formula & symmetry & functional & maximum altermagnetic spin splitting [eV] & average AM spin splitting [eV] & energy by which the lowest altermagnetic ordering is favored over its best non-AM competitor [meV per magnetic atom] \\
\hline
orthorhombic KPd2F5 (potassium palladium fluoride) & Imma, #74 & DFT (r2SCAN) & 0.34 & 0.047 & 0.4 \\